First-principles data

Calculations on monoclinic K2NbF7 in No. 14 with r2SCAN shifted to the HSE06 gap yield a lowest photon energy with direct absorption coefficient α_dir ≥ 1 μm⁻¹ of 6.96 eV, a calculated E_onset − E_g of 0.01 eV, a lowest photon energy with direct absorption coefficient α_dir ≥ 10 μm⁻¹ of 7.53 eV, an α at 589 nm (direct transitions only) of 0.00 per μm and an ideal PCE at 0.5 μm absorber thickness (direct transitions only) of 0.0 %.
Calculations on orthorhombic La4Pt3Sn in No. 25 with r²SCAN yield a shortest La–Pt bond length of 3.00 Å and a shortest Pt–Sn bond length of 3.00 Å.
Calculations on In2SnSe4 in P-42m with r2SCAN+rVV10 (remark: elastically unstable) yield a mass density of 4.86 g/cc.
Calculations on Ti6Ni7Ga16 in Fm-3m with r²SCAN yield an abs. cross section per particle volume (small sphere in water, 400–700 nm) of 15 μm²/μm³ and an abs. cross section per particle volume (small sphere in water, 700–1350 nm) of 4.5 μm²/μm³.
With HSE, we obtain for K3Ni2SbO6 in C2/m a largest unsigned sphere-projected magnetic moment among nickel sites of 1.72 μB.
Calculations on tetragonal HfPd6Sb in No. 123 with r²SCAN yield a shear modulus μ of 64.2 GPa, an E-modulus of 172 GPa, a transverse contraction ratio of 0.34, a mass density of 12.2 g/cc, a bulk modulus under hydrostatic loading of 175 GPa and a Ranganathan–Ostoja-Starzewski anisotropy index of 0.43.
With r2SCAN shifted to the HSE06 gap, we obtain for trigonal Cs3Hg2F9 in No. 164 an ordinary refractive index at 589 nm of 0.48 and a refractive index n_c at 589 nm of 0.97.
Calculations on Ca[B(OH)4]2 in P-1 with r2SCAN+rVV10 yield a formation energy of -1.77 eV/atom.